Crystal  Symmetry  Theory  Heat of formation [eV per atom]
LuGaO3  P63/mmc  r2SCAN meta-GGA  -3.0